HfZr2Ti3N6 (P2/m, #10), B on the N site (BN) (next to 4 Ti and 2 Zr), 1-in-12 replacement
functional: HSE06
substitution energy E_sub: 1.77 eV